Computed values

Task: estimate the HSE06 (partly with r²SCAN force constants) + T-matrix and Boltzmann transport result for a Se substitutional on C in 4H-SiC (4H, C(h) site, neutral defects at 1×10²⁰ cm⁻³, 300 K, RTA) (remark: the same calculation in r2SCAN missed its lab check; from a small supercell, whose images affect the defect strongly).
Answer: phonon frequency (below which 50% of the heat is carried) 2.4 THz and phonon mean free path (below which 50% of the heat is carried) 1800 nm